First-principles data

scalar-relativistic r²SCAN run on isolated neutral Os–Tl diatomic system, lowest-energy state found, ratio of the interatomic potential to the unscreened nuclear repulsion (remark: not checked against measurements) finished: φ(r = 1 Å) = 0.00397, φ(r = 1.1 Å) = 0.00278
r²SCAN+rVV10 run on ferroelectric Pca2_1 Hf₀.₅Zr₀.₅O₂(001) film sandwiched between Mo(110) electrodes under short-circuit conditions, film 8 cation planes thick, ordered alloying, bcc Mo at the film's in-plane lattice constant, sharp monodomain, cubic fluorite reference for P, W monolayer substituting the top electrode's film-side first plane, polarization pointing from the bottom interface toward the top (remark: the same calculation in HSE06 missed its lab check) finished: φBn at the interface where P points from the electrode into the film = 1.57 eV, EC − EF at the interface that the polarisation points towards = 2.00 eV, φBp at the interface where P points from the electrode into the film = 3.04 eV, EF − EV at the interface that the polarisation points towards = 2.61 eV
rev-vdW-DF2 run on uncovered (10-10) surface of hexagonal wurtzite-type ZnO, ordered monolayer of the sulfonic acid C10H5F17O3S (R-SO3H → RSO3* + H*, R = 1H,1H,2H,2H-perfluorodecyl, H* on a surface anion), packing density 2.39 molecules/nm², 2 per supercell (remark: not checked against measurements) finished: average reaction energy per adsorbate (uncoated surface and gas as reference, negative = favourable) = -3.30 eV, energy change per unit area on reaction of the gas with the uncoated surface (negative if energy is released) = -7.9 eV/nm²
r²SCAN+rVV10//rev-vdW-DF2 run on reaction Al(hfac)I* → AlI* + hfac* on Al/Cu-terminated η2-CuAl(001) (axes b < c < a), hfac: hexafluoroacetylacetonate (remark: this method puts whole depositions too far uphill) finished: reaction energy E_rxn, non-interacting separate adsorbates = 1.22 eV
transition-state theory on CCSD(T)//PBE0-D3(BJ) with Lindemann falloff run on gas-phase reaction CH2CCHCHCHCCH → CHCCHCCHCCH + H2 (remark: the same calculation in ωB97M-V missed its lab check on main-group rates) finished: log₁₀ of the unimolecular rate constant k_uni (s⁻¹) at 300 °C in 100 Pa of N₂ = -19.5
ωB97M-V//ωB97X-D3(BJ) run on gas-phase dissociation Fe(CO)4(PMe3) → Fe(CO)3(PMe3) + CO (remark: not checked against measurements; the double hybrid and the other functionals disagree; a ground state's spin is unsure) finished: BDE(0 K) = 1.53 eV
r²SCAN+rVV10 run on polar orthorhombic (Pca21) ZrO2 with La on 6.25% of the cation sites and compensating vacancies on 1.56% of the O sites, clamped to the polar phase's (111) plane at -2% biaxial strain, in its own lowest orientation, one quasi-random Zr30La2O63 cell (remark: not checked against measurements) finished: pseudocubic short-axis length = 5.073 Å, intermediate axis length of the pseudocubic unit cell = 5.107 Å, length of the longest pseudocubic cell edge = 5.255 Å
r2SCAN meta-GGA run on gallium arsenide, oxygen at the arsenic position (O_As), net spin moment: 0 μB for charge +1, 1 μB for charge 0 (remark: one charge is never the lowest (negative U); such barriers missed their lab check, and real ones can be far lower) finished: classical electron capture barrier at charge +1 from the configuration coordinate diagram = 0.01 eV, Marcus barrier for electron capture in charge state +1 = 0.01 eV, hole capture barrier from Marcus theory (initial charge state 0) = 0.14 eV
r2SCAN meta-GGA run on an N dangling bond (backed by three Ga) with added H near the interface of Si3N4 on the polar faces of GaN, 1.0 Å into the GaN from interface 2, the N face, (000-1), of GaN against Si3N4 (remark: one site in one model; the defect moves or rebonds away from this site; a lower structure may be missing; not checked against measurements) finished: energy to release H into an interstitial site 4.9 Å into GaN, Fermi level mid-gap in GaN = 1.40 eV, H binding energy, interstitial reference 4.9 Å into the GaN (positive = bound), n-type limit with EF at the GaN CBM = 1.40 eV
rev-vdW-DF2 run on hydroxylated (101) face of α-cristobalite SiO₂ with 4.9 OH nm⁻² present as single silanols, band of the N-N stretch of NH bonded to Hf and N (mixed with the symmetric N-C stretch of CH3 bonded to N; rock of CH3 bonded to N; one mode per cell) at the reacting site after the step O-HfCl3* + Me2NNH2 → O-HfCl2(NHNMe2)* + HCl (earlier: HfCl4 binds at O-H and loses Cl as HCl), 1.6 nm² surface cell (remark: the product may have lower forms) finished: average bond length for the stretching mode = 1.422 Å
optB88-vdW//rev-vdW-DF2 run on the reaction Al(CH3)3* → Al(CH3)2* + CH3* on Al/Ir-terminated IrAl(110) precovered with 9.8 F per nm², 1.02 nm² cell (remark: this method puts whole depositions too far uphill; the surface itself rearranges; the layer rearranges into a higher form than its reference, and a lower one may exist; an adsorbed state may be short-lived; it may split as it lands; the layer has a lower arrangement that the search missed; the search may have missed a lower arrangement of the layer; may include a further rebuilding of the surface) finished: reaction energy E_rxn, non-interacting separate adsorbates = -0.86 eV
PBEsol on r²SCAN geometries run on rhodium aluminide in #221, gold diffusion by exchange with a vacancy, substitutional on the Rh site, paired with V_Rh (remark: not checked against measurements) finished: vacancy–solute binding energy, positive for attraction = 0.38 eV
LAK with a full core hole on r²SCAN geometries run on a-In-Zn-O (cation ratio In:Zn = 1:2), O atom (neighbours Zn at 2.02 Å (which has 5 O), Zn at 2.13 Å (5 O), In at 2.17 Å (5 O), In at 2.19 Å (5 O); 2.45 Å from the defect) at an O vacancy (charge 0; the missing O was bonded to 2 In and 3 Zn; nearest metals Zn at 2.0 Å, In at 2.0 Å, Zn at 2.1 Å, In at 2.2 Å and Zn at 2.5 Å) (remark: such values missed their lab check; a learned potential made the glass; it may ionize in a larger cell) finished: defect-induced shift of the same atom's O K-edge onset = -0.27 eV, O K-edge absorption centroid shift relative to the same atom without the defect = 0.00 eV
RPBE//rev-vdW-DF2 run on the reaction H2O2* → OOH* + H* on Rh(111) precovered with 1.3 hfac per nm², 1.57 nm² cell, hfac: hexafluoroacetylacetonate (remark: an adsorbed state may be short-lived; only an estimate, as no saddle converged; a reactant or product has no intact minimum) finished: activation energy from the adsorbed reactant = 1.09 eV
ωB97M-V//r²SCAN+rVV10 run on HBr adsorption on fluorinated bixbyite Y₂O₃(111), F coverage 9.3 nm⁻², molecularly adsorbed at 0.52 per nm² (remark: not checked against measurements; partly dissociated, with a bond stretched by over 18%; one of several forms of this termination; at best metastable, as a reacted form is lower in r2SCAN+rVV10; a bond of the surface opens) finished: binding energy to the surface (negative if bound) = -0.41 eV
harmonic transition-state theory on rev-vdW-DF2 run on reaction Ir(MeCp)(cod)* → Ir(cyclo[CCH2CH2CHCHCH2CH2CH])(MeCp)* + H* on Ir(100), cod: 1,5-cyclooctadiene (remark: this method missed its lab check on barriers) finished: log10 of the forward rate coefficient in s⁻¹ at 200 °C = 8.1, log10 of the forward rate coefficient in s⁻¹ at 300 °C = 9.0, log10 of the forward rate coefficient in s⁻¹ at 400 °C = 9.6, log10 γ at 300 °C, γ = reaction probability per gas-surface collision = 0.0